Calculated properties

compound & space group & method & result \\
\hline
Zr-Ag-Zn compound ZrAg2Zn3 & P4/mmm & DFT-r2SCAN & shear modulus 36.2 GPa; Young's modulus 97.5 GPa; Poisson ratio 0.35; density 8.47 g/cm³; hydrostatic bulk modulus 107 GPa; universal anisotropy index 3.3 \\
Zr3Pt & Pm-3n & DFT-r2SCAN & states at the Fermi level per eV per atom of its element (Zr 4d) 1.28; states at the Fermi level per eV per atom of its element (Pt 5d) 0.25 \\
HfNiBC & P4/nmm & DFT-r2SCAN & colour CIELAB (L*) 75; colour CIELAB (a*) 4; colour CIELAB (b*) 3; colour CIELAB (C*) 5 \\
C6H4CrErNO6 & P2_12_12_1 & r²SCAN+rVV10 & field gradient Vzz (N) -8.13 ×10²¹ V/m²; field gradient's asymmetry (N) 0.26; quadrupole coupling size (N) 4.02 MHz; highest NQR line (N) 3.27 MHz; field gradient Vzz (Cr) 3.73 ×10²¹ V/m²; field gradient's asymmetry (Cr) 0.57 \\
Hf-Ta-Bi compound Hf2TaBi & P4/mmm & DFT-r2SCAN & volume 21.4 Å³ per atom \\
Sc4AsSe3 & Cmmm & DFT-r2SCAN & resistivity times mean free path along worst axis 17.6 ×10⁻¹⁶ Ω m² \\
K2IrBr4F2 & C2/m & r²SCAN+rVV10 & electron density of states mass 12 m_e; effective density of conduction states at 300 K 1e+21 per cm³; distance to the next conduction band of its spin 1.47 eV; hole mass 3.3 m_e; hole density of states mass 2.8 m_e; effective density of valence states at 300 K 1.2e+20 per cm³ \\
Sc-Rh-Al compound ScRh4Al3 & P4/mmm & DFT-r2SCAN & bulk modulus 196 GPa \\